First-principles data

PBEsol+DMFT predicts that FeNi14Si (space group P4/mmm) has a largest long-lived d-shell local moment in the paramagnetic state of 2.582 μB and a largest equal-time local magnetic moment of any d shell of 2.810 μB.
rev-vdW-DF2 gives a Cd dopant on a Nb site in niobium arsenide (space group I41md) (1 in 18) (remark: doubtful: it includes the strain energy of another functional's geometry) a substitution energy E_sub of 3.15 eV.
r2SCAN gives a neutral Sn-on-vanadium antisite defect in SnTa3V4 (space group P4/mmm) (32-atom cell) a near-Fermi-level density of states (DOS, window half-width ≈ 0.4 eV) of 1.029 states/eV per atom.
r2SCAN gives a neutral Y-on-Mn antisite in YMnSi (space group Pnma) (24-atom cell, from the pure elements) an E_f of 1.05 eV.
HSE06 predicts that a S dopant on a Br site in Ba2BrF2I (space group P4mm) (1 in 4) has a computed largest gap near EF of 3.097 eV, a computed HOMO-LUMO gap of 2.076 eV and a net spin magnetic moment per cell of 1 μB.
r2SCAN predicts that the Co2Pt(100) surface (space group Pnma) (5.1 Å film) has a mean nearest-neighbour distance of 2.406 Å, a film thickness measured between the outermost atomic centers of 3.947 Å and a minimum interatomic distance of 2.346 Å.
r2SCAN gives a neutral Xe interstitial defect in AuCa2Ge4Ir3 (space group P-4m2) (30-atom cell) a near-Fermi-level density of states (DOS, window half-width ≈ 0.4 eV) of 0.400 states/eV per atom.
PBEsol gives the CoCrFeGa(110) surface (space group F-43m) (4.0 Å film) a near-Fermi-level density of states (DOS, window half-width ≈ 0.2 eV) of 1.207 states/eV per atom, an electron spin polarization in an energy window around EF of -1.86 % and a maximum local spin moment of 0.589 μB.
r2SCAN+D3(BJ) predicts that a Cd dopant on an Ag site in AgBaFTe (space group P4/nmm) (12.5% Cd) (remark: doubtful: the cells may be in different spin or electronic states, so their differences needn't come from the stated change) has a computed largest gap near EF of 1.675 eV.
HSE06 gives the Au8Sn(001) surface (space group I4/mmm) (4.1 Å film) a computed bandgap energy of 0.00 eV.
PBEsol gives a Cl dopant on an O site in GaLa3O (space group Pm-3m) (1 in 8) a near-Fermi-level density of states (DOS, window half-width ≈ 0.4 eV) of 0.727 states/eV per atom.
PBEsol gives an atomically thin sheet of I2Mg2Se an electron affinity χ of 3.54 eV.
optB86b-vdW predicts that an Au dopant on an Al site (site 1 of 3) in Al6Mn (space group Cmcm) (1 in 24) (remark: doubtful: it includes the strain energy of another functional's geometry) has a substitution energy E_sub of -0.16 eV.
r2SCAN gives Sc2NiAl (space group Pmm2) a lattice parameter along the a axis of 3.259 Å, a unit-cell parameter b of 4.529 Å and a c-axis length of 4.804 Å.
r2SCAN gives the (111) surface of Co6BSn2 (space group Fm-3m) (4.3 Å film) a surface energy γ of 1.26 J m⁻².
HSE06 predicts that the Al3Cu4W(110) surface (space group P4/mmm) (9.7 Å film) (remark: doubtful: it includes the strain energy of another functional's geometry) has a surface energy γ of 1.28 J m⁻².
AM05 predicts that Pb substituting for In in MgInF5 (space group C2/c) (1 in 4) has a computed largest gap near EF of 2.880 eV and a computed HOMO-LUMO gap of 0.083 eV.
HSE06 gives a N dopant on a P site (site 1 of 7) in AlAsGa7P7 (space group Cm) (1 in 14) a substitution energy E_sub of 1.40 eV.
BEEF-vdW gives the Ni3O6Tl(010) surface (space group C2/m) (16.9 Å film) a computed bandgap energy of 0.00 eV.
HSE06 predicts that a Ru dopant on an Ir site (next to 8 Ir and 4 Ni) in Ir3Ni4 (space group I4/mmm) (1 in 15) has a substitution energy E_sub of 0.14 eV.
vdW-DF-cx predicts that a (010) film of SrNiF4 (about 7 Å thick (on the ordered crystal's own axes), with Br for the outermost F) has a magnetic moment of 0.33 μB per atom.
SG4 gives BaGa4Pd3 (space group P4/mmm) a near-Fermi-level density of states (DOS, window half-width ≈ 0.4 eV) of 0.464 states/eV per atom.
LC-ωPBE predicts that Ba2O9V3 (space group P21) has a computed HOMO-LUMO gap of 8.709 eV and a maximum local spin moment of 0.788 μB.
r2SCAN gives the Fe4Pd4Rh(110) surface (space group I4/mmm) (11.2 Å film) a magnetic moment of 1.72 μB per atom.